HSE06 hybrid DFT run on Ni2In2O7 [P-1] finished: computed VBM–CBM gap = 1.24 eV
r2SCAN meta-GGA run on orthorhombic Hf10Ge4Si8SbTe [No. 59] finished: computed VBM–CBM gap = 0.00 eV
HSE06 hybrid DFT run on BaNb8O14 [Pbam] finished: computed VBM–CBM gap = 0.86 eV
HSE06 hybrid DFT run on triclinic Hf4As8O27 [No. 1] finished: computed VBM–CBM gap = 4.32 eV
B3LYP run on rhombohedral Pt3Mg2O8 [No. 166] finished: computed VBM–CBM gap = 3.76 eV
DD-r²SCANH with spin-orbit coupling run on monoclinic AsPSe3 [No. 14] finished: computed VBM–CBM gap = 2.53 eV
HSE06 hybrid DFT run on orthorhombic LaNaCO4 [No. 62] finished: computed VBM–CBM gap = 6.16 eV
HSE06 hybrid DFT run on wurtzite magnesium sulfide finished: computed VBM–CBM gap = 4.53 eV
r²SCAN0 run on rocksalt barium oxide finished: computed VBM–CBM gap = 4.23 eV; vs experiment: band gap = 4.0 eV (rocksalt)
G0W0 with spin-orbit coupling run on trigonal InAs5O9 [No. 147] finished: computed VBM–CBM gap = 4.72 eV
HSE06 hybrid DFT run on monoclinic WCsS3 [No. 12] finished: computed VBM–CBM gap = 2.14 eV
r²SCAN+rVV10 run on Cu2Cd2Zn5GeS10 [C2] finished: computed VBM–CBM gap = 1.18 eV
HSE06 hybrid DFT run on tetragonal Mn2SrN4 [No. 97] finished: computed VBM–CBM gap = 1.71 eV
HSE06 hybrid DFT run on orthorhombic SnGeTeSe [No. 26] finished: computed VBM–CBM gap = 0.61 eV
HSE06 hybrid DFT run on Y2CrO6 [P42/nnm] finished: computed VBM–CBM gap = 3.65 eV
r2SCAN meta-GGA run on tetragonal Pd2RhSr2BaB3N3 [No. 115] finished: computed VBM–CBM gap = 0.00 eV
HSEsol run on triclinic Sn7Cs24As2Te23 [No. 1] finished: computed VBM–CBM gap = 0.67 eV
G0W0 with spin-orbit coupling run on monoclinic BiSO3F [No. 11] finished: computed VBM–CBM gap = 4.99 eV
r²SCAN+U run on triclinic VSi2O6 [No. 2] finished: computed VBM–CBM gap = 1.20 eV
r2SCAN meta-GGA run on cubic Ti6Sc2N7 [No. 212] finished: computed VBM–CBM gap = 0.00 eV
HSE06 hybrid DFT run on K2Ba5S2 [P-3m1] finished: computed VBM–CBM gap = 0.00 eV
r²SCANh run on monoclinic TiZn6Cu12Si5Te12S12 [No. 5] finished: computed VBM–CBM gap = 1.49 eV
DFT (PBEsol) run on rhombohedral Al2PtLi2 [No. 166] finished: computed VBM–CBM gap = 0.00 eV
r2SCAN meta-GGA run on rhombohedral NbNaKSbO6 [No. 146] finished: computed VBM–CBM gap = 3.26 eV